Simulation summary

Q: What does HSE give for the neutral V_Au defect (site 4 of 4) in Au₃CuSn₄ (space group P3̄m1) (48-atom supercell, referenced to the pure elements) (remark: doubtful: it includes the strain energy of another functional's geometry)?
A: The formation enthalpy is 0.47 eV.